Simulation summary

According to LDA, sodium vanadium trioxide (NaVO3) [R3c] has a net spin moment of 0.00 Bohr magnetons per atom.